Calculated properties

With PBEsol, we obtain for Cu substituting for Zn in a sheet of ZnIn2Se4 (1 in 4) (remark: doubtful) a vacuum work function of 6.28 eV.
With HSE12s, we obtain for HfFe4Ge2(100) in P42/mnm (3.5-Å-thick slab) (remark: doubtful) a vacuum work function of 4.29 eV.
With PBEsol, we obtain for CrPd4Au4 in I4/mmm (remark: not the ground state) an atomic volume of 15.5 Å^3/atom.
With optB88-vdW, we obtain for the (110) surface of LaHS2 in P21/m (10.1 Å film) an ionization potential (IP) of 4.23 eV.
Calculations on AgAlO2 in P63/mmc with HSE06 yield a computed largest gap near EF of 2.925 eV and a computed gap between the highest occupied and lowest unoccupied levels of 2.925 eV. In the lab, AgAlO2 (orthorhombic β, Pna21) shows a band gap of 2.95 eV.
Calculations on As incorporated on the Si sublattice (5-fold site) in SrCuSi3 in I4mm (1/27 substitution) with r2SCAN+D3(BJ)-ATM yield a substitution energy E_sub of -0.05 eV.
With r2SCAN+SOC, we obtain for Zr incorporated on the Nb sublattice (next to 12 Co, 1 Nb and 3 W) in TaNb2WCo8 in P3m1 (1/6 substitution) a density of states within about 0.4 eV of the Fermi energy of 1.392 states/eV per atom.
Calculations on MgAg3In3(0001) in R-3 (11.1-Å-thick slab) with PET-OMAD-S (machine-learned potential) yield a surface energy γ of 0.90 J/m2.
Calculations on W2Os4GaSn in P4/mmm with LDA yield a density of states within about 0.4 eV of the Fermi energy of 0.720 states/eV per atom.
With rVV10, we obtain for Sc2SeSTe in Cm a formation energy per atom of -1.58 eV/atom.
Calculations on Ge6TeSe2S3 in P1 with PBEsol yield a formation energy referenced to the Cm phases of Ge6TeSe5 and Ge6TeS5 of 4.819 meV/atom.
With AM05, we obtain for Ru incorporated on the In sublattice (site 4 of 4) in In6P5As in Pmm2 (1/12 substitution) (remark: doubtful) a total magnetization of the cell of 0.310 μB and a largest on-site spin moment of 0.161 μB.
Calculations on Ba4Mg2AsO5 in P1 (distant pair) with r2SCAN yield a pair interaction energy (negative = attractive) of -3.150 eV.
Calculations on a neutral H interstitial in Rb2TeO4 in I4/mmm (35-atom cell, from the pure elements) with MACE-MPA-0 (machine-learned potential) yield an E_form of -0.69 eV.
Calculations on a neutral H interstitial in HgZn7S8 in Cm (32-atom cell, from the pure elements) with LDA (remark: doubtful: it includes the strain energy of another functional's geometry) yield an E_form of 1.39 eV.
With HSE06+D3, we obtain for a sheet of Sn2PtS6 in R-3 (2 layers) an ionization potential (IP) of 7.26 eV.
With PBEsol, we obtain for Fe2Mo(10-10) in P63/mmc (4.0-Å-thick slab) a density of states within about 0.2 eV of the Fermi energy of 1.365 states/eV per atom, a spin polarisation near the Fermi level of -12.97 % and a largest on-site spin moment of 2.489 μB.
Calculations on P incorporated on the Ge sublattice (site 3 of 3) in Ge5Si3 in P-4m2 (1/20 substitution) with HSE06 yield a computed gap between the highest occupied and lowest unoccupied levels of 0.000 eV.
Calculations on ZrPd2Au in I4/mmm with PBEsol yield a density of states within about 0.2 eV of the Fermi energy of 0.327 states/eV per atom, a Fermi-surface average of vF of 5.875 10⁵ m/s, a Hill-averaged shear modulus GH of 76.65 GPa, an E_Hill of 202.6 GPa, a single-crystal elastic constant C11 of 254.9 GPa and a single-crystal elastic constant C12 of 163.4 GPa.
Calculations on MgScRhPt in F-43m with r2SCAN yield a formation energy per atom of -1.02 eV/atom.
Calculations on SrMnZrN3(001) in P21/m (14.6-Å-thick slab) with r2SCAN (remark: doubtful) yield a surface energy γ of 1.43 J/m2.
With HSE06, we obtain for Al4C3 in C2/m a computed band gap of 2.17 eV. Experiment gives Al4C3 (R-3m) a band gap of 3.0 eV (approximate value).
Calculations on MgCd3SSe3(010) in Cm (4.2-Å-thick slab) with PET-MAD-S 1.6 (machine-learned potential) yield a surface energy γ of 0.35 J/m2.
With PBEsol, we obtain for BaPd3O4 in Pm-3n a density of states within about 0.4 eV of the Fermi energy of 0.374 states/eV per atom.
With DD-RSH-CAM, we obtain for Hg incorporated on the Ag sublattice in KAgF4 in I4/mcm (1/4 substitution) a computed gap between the highest occupied and lowest unoccupied levels of 6.207 eV, a total magnetization of the cell of 1 μB and a largest on-site spin moment of 0.276 μB.
Calculations on Ge incorporated on the Si sublattice (next to 6 Hf, 2 Pd and 1 Si) in Hf3Pd4Si4 in Immm (12.5% Ge substitution) with r2SCAN yield a density of states within about 0.4 eV of the Fermi energy of 0.297 states/eV per atom.
With TM, we obtain for ScInAlN3 in C2/c a directionally averaged hole effective mass (harmonic mean) of 0.608 m₀.
With rVV10, we obtain for a freestanding sheet of UB2O6 in C2/c (1 monolayer) a CBM depth below vacuum of 5.73 eV.
Calculations on Mg2Cd2SeTe3 in Amm2 with r2SCAN yield a bulk modulus of 41 GPa.
With WC, we obtain for TlF(010) in Pmmn (13.3-Å-thick slab) (remark: doubtful: it includes the strain energy of another functional's geometry) a surface energy γ of 0.19 J/m2.
With PBEsol, we obtain for Y2Ni2Cu3(100) in C2/m (8.8-Å-thick slab) a density of states within about 0.2 eV of the Fermi energy of 0.581 states/eV per atom.
With rev-vdW-DF2, we obtain for Hf2Ti2Te3S3Se2 in P1 a D_calc of 6.174 g/cm³, a mean nearest-neighbour distance of 2.561 angstrom, an a-axis length of 7.232 angstrom, a lattice constant b of 7.281 angstrom, a c of 7.368 angstrom and an average distance from S to its 3 nearest neighbors of 2.493 angstrom.